formula; space group; system; theory; mean screening shift of Te 3d5/2 [eV]
PbAl3Te4; P-3m1; element: Te; DFT (r2SCAN); 0.89